DFT results

| crystal | case | functional | remark | quadrupole coupling C_Q of ⁶⁷Zn [MHz] |
|---|---|---|---|---|
| underdense amorphous InGaZnO4 of density 5.24 g/cm³ | Zn atom (bonded to 4 O; to 5 O without the defect; 2.55 Å from the defect) at an O vacancy holding one H (charge -1; as H on metal; the missing O was bonded to 2 In and 1 Zn; nearest metals In at 1.6 Å, In at 1.8 Å, Zn at 2.2 Å, Zn at 2.6 Å and In at 3.4 Å) | LAK on r²SCAN geometries | such values missed their lab check; a learned potential made the glass; metals trap two of the electrons, and in HSE06 such forms are almost never as stable as charge +1 | -21.4 |